First-principles data

Within PBEsol, zirconium arsenide (ZrAs2) (space group Pnma) is found to have a ΔE_f of -0.9 eV per atom.